Simulation summary

## Be3ZnTe2S2 [Cmm2]
LDA results
remark: doubtful: it includes the strain energy of another functional's geometry
Be3ZnTe4–Be3ZnS4 mixing energy (P-43m endmembers as reference): 88.05 meV per atom

## Be3ZnTeS3 [R3m]
B1WC results
Be3ZnTe4–Be3ZnS4 mixing energy (P-43m endmembers as reference): 76.16 meV per atom